Calculated properties

1. cubic TaC (Fm$\bar{3}$m), W randomly substituted for Ta, defect-to-lattice-site ratio 12.0:100, corresponding to 24% of the tantalum positions: PBEsol smallest nearest-neighbour separation between tungsten atoms 2.83 Å, shortest W–Ta distance 2.97 Å, shortest W–C distance 2.08 Å, smallest nearest-neighbour separation between tantalum atoms 3.06 Å, shortest Ta–C distance 2.15 Å, smallest nearest-neighbour separation between carbon atoms 2.96 Å